According to DFT-r2SCAN, an O atom (neighbours Zn at 1.97 Å (which has 4 O), Zn at 1.98 Å (4 O), In at 2.22 Å (6 O), In at 2.35 Å (5 O); 2.48 Å from the defect) at an O vacancy holding one H (charge +1; as H on metal; the missing O was bonded to 2 In and 1 Zn; nearest metals Zn at 2.1 Å, In at 2.1 Å, In at 2.1 Å, Ga at 3.0 Å and Zn at 3.5 Å) in amorphous InGaZnO4 generated with a cooling rate of 3 K/ps (remark: not checked against measurements; a learned potential made the glass; without the cell's charged background, about 0.2 eV higher per unit of positive charge; with the core hole its sign may differ) has an initial-state O 1s binding energy relative to the average for oxygen in the defect-free film of 0.27 eV and an initial-state ΔBE(O 1s) vs. the same atom without the defect of 0.57 eV.